Computed values

r2SCAN predicts that an O atom (bonded to 3 In and 1 Zn; 3.76 Å from the defect) at interstitial H (charge +1; as a hydroxyl; nearest metals Zn at 2.5 Å, In at 2.6 Å, In at 2.6 Å, Zn at 2.7 Å and In at 2.8 Å) in amorphous In-Zn oxide (In:Zn = 2:1) (remark: not checked against measurements; a learned potential made the glass; without the cell's charged background, about 0.2 eV higher per unit of positive charge; with the core hole its sign may differ) has an initial-state O 1s binding-energy shift (relative to its element's mean in the defect-free film) of 0.60 eV and an initial-state O 1s binding-energy shift (relative to the same atom without the defect) of 0.23 eV.
r2SCAN gives an O atom (bonded to 2 Ga and 1 Zn; 3.56 Å from the defect) at an O vacancy holding one H (charge +1; as H on metal; the missing O was bonded to 3 Ga; nearest metals Ga at 1.9 Å, Ga at 2.0 Å, Ga at 2.3 Å, Ga at 3.4 Å and Ga at 3.4 Å) in amorphous Ga-Zn oxide (Ga:Zn = 5:1) (remark: not checked against measurements; a learned potential made the glass; without the cell's charged background, about 0.2 eV higher per unit of positive charge; with the core hole its sign may differ) an initial-state O 1s binding-energy shift (relative to its element's mean in the defect-free film) of 0.01 eV and an initial-state O 1s binding-energy shift (relative to the same atom without the defect) of 0.18 eV.
r2SCAN gives an O atom (bonded to 3 In; 3.35 Å from the defect) at interstitial H (charge -1; as a hydroxyl; nearest metals Zn at 2.5 Å, Zn at 2.6 Å, Ga at 2.6 Å, Zn at 2.7 Å and Zn at 3.0 Å) in amorphous In-Ga-Zn oxide (In:Ga:Zn = 5:1:6) (remark: not checked against measurements; a learned potential made the glass; it may ionize in a larger cell; metals trap two of the electrons, and in HSE06 such forms are almost never as stable as charge +1; includes a lasting rearrangement of the glass; without the cell's charged background, about 0.2 eV higher per unit of positive charge; with the core hole its sign may differ) an initial-state O 1s binding-energy shift (relative to its element's mean in the defect-free film) of -0.71 eV and an initial-state O 1s binding-energy shift (relative to the same atom without the defect) of -0.41 eV.
r2SCAN gives an O atom (bonded to 1 In and 2 Ga; 3.87 Å from the defect) at an O vacancy holding one H (charge -1; as H on metal; the missing O was bonded to 1 In and 2 Ga; nearest metals Ga at 1.7 Å, In at 1.8 Å, Ga at 2.2 Å, Ga at 3.2 Å and Ga at 3.3 Å) in amorphous ternary oxide containing indium and gallium in a mole ratio of 1 to 5 (remark: not checked against measurements; a learned potential made the glass; metals trap two of the electrons, and in HSE06 such forms are almost never as stable as charge +1; without the cell's charged background, about 0.2 eV higher per unit of positive charge; with the core hole its sign may differ) an initial-state O 1s binding-energy shift (relative to its element's mean in the defect-free film) of -0.56 eV and an initial-state O 1s binding-energy shift (relative to the same atom without the defect) of -0.28 eV.